Simulation summary

r2SCAN with HSE06 band edges predicts that the point defect Va(Ca) in devitrite (Na2Ca3Si6O16) (site 2i at 0.47 0.62 0.62) has a ZPL (e⁻ capture at q = -1) of 3.54 eV, a reorganisation energy λ for electron capture by a centre of charge -1 of 1.40 eV, an average phonon energy ⟨ħω⟩ for electron trapping at a defect of charge -1 of 87 meV, a lower bound on the electron–phonon coupling strength (Huang–Rhys S) for electron capture at defect charge -1 of 16.2, a classical barrier for electron capture by multiphonon emission at a center of charge -1 of 0.82 eV and a peak emission energy Eem for electron capture at charge -1 (if radiative) of 2.14 eV.

r2SCAN with HSE06 band edges gives O on S's site in Ga2S3 (Imm2) (site 2a at 0 0 0.24) a zero-phonon energy for hole capture at a centre of charge -2 of 2.16 eV, a reorganization energy for hole capture by the q = -2 defect of 0.86 eV, an average vibrational quantum for hole capture by a center of charge -2 of 31 meV, a Huang–Rhys factor (lower bound) for hole capture in the -2 charge state of 27.7, a classical barrier for nonradiative hole capture in charge state -2 of 0.49 eV and a free-to-bound emission peak (radiative hole capture, initial q = -2) of 1.30 eV.

HSE06 hybrid DFT predicts that W on Ta's site in Li2TaNbO6 (R3) has a zero-phonon energy for hole capture at a centre of charge 0 of 4.10 eV, a reorganization energy for hole capture by the q = 0 defect of 1.03 eV, an average vibrational quantum for hole capture by a center of charge 0 of 88 meV, a Huang–Rhys factor (lower bound) for hole capture in the 0 charge state of 11.7, a classical barrier for nonradiative hole capture in charge state 0 of 2.30 eV and a free-to-bound emission peak (radiative hole capture, initial q = 0) of 3.07 eV.

r2SCAN with HSE06 band edges predicts that the point defect Va(Zn) in ZnInAlO4 (Cmcm, #63) has a ZPL (e⁻ capture at q = -1) of 1.40 eV, a reorganisation energy λ for electron capture by a centre of charge -1 of 1.09 eV, an average phonon energy ⟨ħω⟩ for electron trapping at a defect of charge -1 of 61 meV, a lower bound on the electron–phonon coupling strength (Huang–Rhys S) for electron capture at defect charge -1 of 17.8 and a classical barrier for electron capture by multiphonon emission at a center of charge -1 of 0.02 eV.